DFT results

* AlGaMgSe2Te2 [P1, no. 1]: SevenNet-0 (machine-learned potential) Hill shear modulus 13.13 GPa, polycrystalline Young's modulus (Hill) 33.90 GPa, Poisson's ratio (Voigt–Reuss–Hill average) 0.290, polycrystalline longitudinal sound velocity 3.207 km/s, transverse elastic wave velocity in the polycrystal 1.742 km/s, Debye temperature derived from elastic moduli 187.8 K
* ordered Ba0.5Sr0.5CaSi0.75Ge0.25 [I4mm, no. 107]: PET-OMAD-S (machine-learned potential) Hill shear modulus 17.25 GPa, polycrystalline Young's modulus (Hill) 43.58 GPa, stiffness matrix element C11 53.56 GPa, stiffness matrix element C12 10.28 GPa, stiffness matrix element C13 23.46 GPa, stiffness matrix element C33 58.14 GPa
* Zn2MgS2Se [I-4m2, no. 119]: LDA Hill shear modulus 24.08 GPa, polycrystalline Young's modulus (Hill) 65.48 GPa, stiffness matrix element C11 119.8 GPa, stiffness matrix element C12 44.63 GPa, stiffness matrix element C13 68.30 GPa
* Cu2SiS3 [Imm2]: PBEsol Hill shear modulus 37.35 GPa, polycrystalline Young's modulus (Hill) 98.93 GPa, Poisson's ratio (Voigt–Reuss–Hill average) 0.325, polycrystalline longitudinal sound velocity 5.940 km/s, transverse elastic wave velocity in the polycrystal 3.028 km/s
* TaAlSrBaO6 [F-43m, no. 216]: vdW-DF-C09 Hill shear modulus 116.5 GPa, polycrystalline Young's modulus (Hill) 286.9 GPa, ω_max(Γ) of the simulation cell 819.8 1/cm, Poisson's ratio (Voigt–Reuss–Hill average) 0.231, polycrystalline longitudinal sound velocity 6.826 km/s, transverse elastic wave velocity in the polycrystal 4.035 km/s
* Al5P4Sb [R3m]: PET-OMat-S (machine-learned potential) Hill shear modulus 40.19 GPa, polycrystalline Young's modulus (Hill) 101.7 GPa, stiffness matrix element C11 127.5 GPa, stiffness matrix element C12 45.44 GPa, stiffness matrix element C13 38.16 GPa, stiffness matrix element C33 151.3 GPa
* ordered Ga0.2In0.8N [I4/m, no. 87]: SevenNet-l3i5 (machine-learned potential) Hill shear modulus 89.45 GPa, polycrystalline Young's modulus (Hill) 228.2 GPa, stiffness matrix element C11 276.4 GPa, stiffness matrix element C12 112.0 GPa, stiffness matrix element C13 117.4 GPa, stiffness matrix element C33 277.9 GPa
* AuBa2P [R-3m, no. 166]: MACE-MPA-0 (machine-learned potential) Hill shear modulus 9.12 GPa, polycrystalline Young's modulus (Hill) 24.26 GPa, relative energy vs. the Fm-3m polymorph -6.20 meV atom⁻¹, Poisson's ratio (Voigt–Reuss–Hill average) 0.329, polycrystalline longitudinal sound velocity 2.542 km/s, transverse elastic wave velocity in the polycrystal 1.282 km/s
* CaPbWO6 [P312]: PBEsol Hill shear modulus 34.78 GPa, polycrystalline Young's modulus (Hill) 92.55 GPa, stiffness matrix element C11 192.7 GPa, stiffness matrix element C12 118.8 GPa, stiffness matrix element C13 51.57 GPa
* Rh7Ti [Fm-3m, no. 225]: GFN1-xTB (tight binding) Hill shear modulus 104.1 GPa, polycrystalline Young's modulus (Hill) 262.2 GPa, stiffness matrix element C11 288.9 GPa, stiffness matrix element C12 127.7 GPa, stiffness matrix element C44 123.6 GPa, Poisson's ratio (Voigt–Reuss–Hill average) 0.259
* BiLi2RbBrCl5 [P1, no. 1]: PBEsol Hill shear modulus 6.93 GPa, polycrystalline Young's modulus (Hill) 17.91 GPa, ω_max(Γ) of the simulation cell 291.6 1/cm, formation energy referenced to the R-3 phases of RbLi2BiCl6 and RbLi2BiBr6 -0.153 meV atom⁻¹, Poisson's ratio (Voigt–Reuss–Hill average) 0.292, polycrystalline longitudinal sound velocity 2.742 km/s
* Mo3TiN4 [P-6m2, no. 187]: PET-OMAD-S (machine-learned potential) Hill shear modulus 204.0 GPa, polycrystalline Young's modulus (Hill) 503.9 GPa, stiffness matrix element C11 553.0 GPa, stiffness matrix element C12 181.2 GPa, stiffness matrix element C13 181.3 GPa, stiffness matrix element C33 669.5 GPa